Calculated properties

1. Rh3Sn4 [R-3m, #166], (10-11) facet, slab thickness = 10.5 Å: SG4 (remark: doubtful: it includes the strain energy of another functional's geometry) surface energy 1.11 J/m2
2. KNa2P [Pmmn, #59], (010) facet, slab thickness = 12.8 Å: r²SCAN surface energy 0.34 J/m2
3. Al4PAsSb2 [P3m1, #156], (11-20) facet, slab thickness = 6.2 Å: LDA (remark: doubtful: it includes the strain energy of another functional's geometry) surface energy 0.70 J/m2
4. hexagonal BaBr2 [P-62m], (10-10) surface, 21.9 Å film: vdW-DF-cx (remark: doubtful: it includes the strain energy of another functional's geometry) surface energy 0.39 J/m2
5. TaNi3 [R-3m], (0001) surface, 6.4 Å film: HISS (remark: doubtful: it includes the strain energy of another functional's geometry) surface energy 2.57 J/m2
6. Au5Al [P-62m, #189], (10-10) facet, slab thickness = 12.9 Å: r²SCAN (remark: doubtful: it includes the strain energy of another functional's geometry) surface energy 0.96 J/m2
7. Cr2Ta2C3 [C2/m, #12], (001) facet, slab thickness = 9.7 Å: GGA-PBEsol surface energy 2.56 J/m2
8. RbCuFCl2 [I4/mcm, #140], (100) facet, slab thickness = 10.9 Å: r2SCAN+D4 surface energy 0.31 J/m2
9. Ag3Cu2 [P4/nmm, #129], (101) facet, slab thickness = 11.2 Å: HSE12 (remark: doubtful: it includes the strain energy of another functional's geometry) surface energy 1.04 J/m2
10. K5H3F2 [C2/m], (010) surface, 5.8 Å film: SevenNet-l3i5 (machine-learned potential) surface energy 0.40 J/m2
11. NbRu3Ge2 [P4/mmm, #123], (101) facet, slab thickness = 5.7 Å: optB88-vdW (remark: doubtful: it includes the strain energy of another functional's geometry) surface energy 1.88 J/m2
12. Ti2MoPd [Fm-3m, #225], (110) facet, slab thickness = 6.6 Å: HSE12s (remark: doubtful: it includes the strain energy of another functional's geometry) surface energy 2.49 J/m2
13. BaAgSb [I41md], (100) surface, 7.1 Å film: GAM (remark: doubtful: it includes the strain energy of another functional's geometry) surface energy 0.60 J/m2
14. NpPd2Ge2 [I4/mmm, #139], (100) facet, slab thickness = 8.2 Å: LDA surface energy 1.66 J/m2
15. YAgOSe [R-3m, #166], (11-20) facet, slab thickness = 9.9 Å: GGA-PBEsol surface energy 0.58 J/m2
16. SnGeBi2Se5 [Cm, #8], (010) facet, slab thickness = 5.8 Å: rSCAN (remark: doubtful: it includes the strain energy of another functional's geometry) surface energy 0.10 J/m2